Computed values

| formula | functional | remark | bond dissociation energy at 0 K [eV] |
|---|---|---|---|
| the gas-phase dissociation SnCl2(NH2)2 → SnCl2(NH2) + NH2 | B2GP-PLYP-D3(BJ)//ωB97X-D3(BJ) | not checked against measurements | 2.99 |
| gas-phase dissociation Ni(CO)(PMe3) → Ni(PMe3) + CO | B2GP-PLYP-D3(BJ)//ωB97X-D3(BJ) | not checked against measurements; a ground state's spin is unsure | 2.65 |
| reaction HfCl$_3$I(g) → HfCl$_2$I(g) + Cl(g) | CCSD(T)//ωB97X-D3(BJ) | not checked against measurements | 5.19 |
| the gas-phase dissociation TaO2Cl → TaO2 + Cl | ωB97M-V//ωB97X-D3(BJ) | not checked against measurements | 4.65 |
| unimolecular gas-phase decomposition of ZrF$_2$(OH) to ZrF$_2$ + OH | CCSD(T)//ωB97X-D3(BJ) | not checked against measurements; a ground state's spin is unsure | 5.82 |
| the gas-phase dissociation BMe2(OH2) → BMe2 + H2O | ωB97M-V//ωB97X-D3(BJ) | not checked against measurements | 0.19 |
| the gas-phase dissociation WCl5(OMe2) → WCl5 + Me2O | PBE0-D3(BJ)//ωB97X-D3(BJ) | not checked against measurements | 0.76 |
| reaction NiO(OH)(g) → Ni(OH)(g) + O(g) | ωB97M-V//ωB97X-D3(BJ) | not checked against measurements | 3.69 |